Calculated properties

Compound; Symmetry; Theory; Unscreened plasma frequency [eV]; Square root of the mean-square Fermi velocity [×10⁵ m/s]; Figure of merit ρ0λ [×10⁻¹⁶ Ω m²]; Smallest intraband plasma frequency [eV]; Largest intraband plasma frequency [eV]; ρ0λ along the best axis [×10⁻¹⁶ Ω m²]
FeRu2Ir9; P4/mmm; r²SCAN; 4.94; 4.11; 9.29; 4.03; 5.33; 8.20